DFT results

When a (112)-oriented Co₃Ga₄Li surface (space group Pmmm, No. 47) is calculated with r²SCAN, the vacuum work function is 4.02 eV.
When a (10-14)-oriented In₃Se surface (space group R-3m, No. 166) is calculated with r2SCAN+rVV10, the vacuum work function is 3.94 eV.
When a (01-15)-oriented Sm-type Tb surface is calculated with r2SCAN+rVV10, the vacuum work function is 3.13 eV. In experiments on Tb (P63/mmc), the work function is 3 eV (photoemission).
When a (211)-oriented BGe₂V₅ surface (space group I4/mcm, No. 140) is calculated with r²SCAN, the vacuum work function is 3.67 eV.
When the (10-13) surface of TiMoN2 (space group P63/mmc) is calculated with r²SCAN, the vacuum work function is 3.49 eV.
When a (11-23)-oriented IrTa₈ surface (space group R-3, No. 148) is calculated with r2SCAN+rVV10, the vacuum work function is 4.83 eV.
We ran r²SCAN on a (110)-oriented HoTl surface (space group Pm-3m, No. 221) and found that its vacuum work function is 3.75 eV.
When a (110)-oriented GaLi₂Ni surface (space group F-43m, No. 216) (no spin) is calculated with r²SCAN, the vacuum work function is 3.78 eV.
We ran r²SCAN on the (111) surface of Mg5Ga6 (space group Cmmm) and found that its vacuum work function is 3.94 eV.
When a (11-2)-oriented As₄Sr₃Zn₂ surface (space group C2/m, No. 12) is calculated with r²SCAN, the vacuum work function is 3.86 eV.
When a (112)-oriented MnRhZn₆ surface (space group P4/mmm, No. 123) is calculated with r²SCAN, the vacuum work function is 4.59 eV.
When a (021)-oriented N₄ScZr₃ surface (space group Cmmm, No. 65) is calculated with r²SCAN, the vacuum work function is 2.02 eV.
We ran r2SCAN+rVV10 on a (013)-oriented Ru₂Ta surface (space group Pnma, No. 62) and found that its vacuum work function is 4.78 eV.
We ran r2SCAN+rVV10 on a (110)-oriented Al₂BaZn₃ surface (space group Cmcm, No. 63) and found that its vacuum work function is 3.16 eV.
We ran r²SCAN on a (104)-oriented Al₄FeMn₃ surface (space group P4/mmm, No. 123) and found that its vacuum work function is 4.61 eV.
When the (11-28) surface of CaGaGe (space group P63/mmc) is calculated with r²SCAN, the vacuum work function is 3.87 eV.
When a (301)-oriented Be₂PtTa₂ surface (space group P4/mbm, No. 127) is calculated with r²SCAN, the vacuum work function is 4.37 eV.
We ran r²SCAN on a (31-2)-oriented N₃Sc₃Zr surface (space group C2/m, No. 12) and found that its vacuum work function is 2.76 eV.
When the (100) surface of InSbTe4 (space group C2/m) is calculated with r2SCAN+rVV10, the vacuum work function is 5.30 eV.
We ran r²SCAN on a (111)-oriented NiV₃ surface (space group Pm-3n, No. 223) and found that its vacuum work function is 3.95 eV.
When a (10-11)-oriented N₂ScTa surface (space group P6₃/mmc, No. 194) is calculated with r²SCAN, the vacuum work function is 3.45 eV.
We ran r²SCAN on a (101)-oriented HfSi surface (space group Cmcm, No. 63) and found that its vacuum work function is 4.22 eV.
We ran r2SCAN+rVV10 on a (10-1)-oriented Au₂PtSn₄ surface (space group C2/m, No. 12) and found that its vacuum work function is 4.48 eV.
When a (111)-oriented AsHf₂Ni surface (space group P2₁/m, No. 11) (no spin) is calculated with r2SCAN+rVV10, the vacuum work function is 3.98 eV.